First-principles data

Within TASK, a non-bridging O bonded to one Hf near the a-HfO2/1L WS2 interface (2.0 Å into the amorphous HfO2 from interface 1) (remark: one site in one model; a metastable level in HSE06; the same calculation in HSE06 missed its lab check) is found to have a transition level above valence band of monolayer WS2 (0/-1) of 0.14 eV.